Calculated properties

crystal; space group; system; theory; remark; result
Pd2Ni2GeSi; P4mm; neutral Ge-on-Pd antisite (next to 4 Ge, 4 Ni, 4 Pd and 1 Si), 24-atom cell; r2SCAN meta-GGA; -; "average displacement of first-nearest-neighbor atoms away from the defect site 0.045 Å; maximum host-atom displacement 0.272 Å"
rhombohedral BaPdAg2In4; R-3m, no. 166; (10-10) surface, 5.4 Å thick layer; HSE06 hybrid DFT; doubtful; vacuum work function 3.56 eV
trigonal Rb2NaRhBr6; P-3m1, no. 164; V_Br⁰, cell size N_atoms = 30; HSE06 hybrid DFT; -; "calculated largest eigenvalue gap in the neighborhood of the Fermi level 2.209 eV; calculated HOMO-LUMO energy gap ΔEHL 2.209 eV; total spin moment ms of the cell 1 Bohr magnetons; maximum atom-resolved spin moment 0.759 Bohr magnetons"
V3Pt5; Amm2; -; BEEF-vdW; -; calculated band gap Eg 0.00 eV
Zr5Te4; I4/m; Lu substituting for Zr (7-fold site), 1 in 15; r2SCAN meta-GGA; -; "a-axis length 10.89 Å; c lattice constant 3.904 Å; average distance from the dopant site to its 7 nearest neighbors 3.046 Å; volumetric strain based on volume per atom 1.110 %"
Ir3B2; Fdd2; neutral Ir-on-B antisite, 30-atom cell, Ir-rich; HSE06 hybrid DFT; doubtful: it includes the strain energy of another functional's geometry; defect formation enthalpy ΔHf 4.22 eV
monoclinic Cu3Ga3Se2Te4; C2, no. 5; Ni_Cu (site 3 of 3), dopant: Ni, 16.7%; DFT-LDA; -; calculated HOMO-LUMO energy gap ΔEHL 0.000 eV
cubic VMo3; Fm-3m, no. 225; Nb_V, on 1 of 8 sublattice sites; r2SCAN meta-GGA; -; near-Fermi-level density of states (DOS, window half-width ≈ 0.4 eV) 0.517 states/eV per atom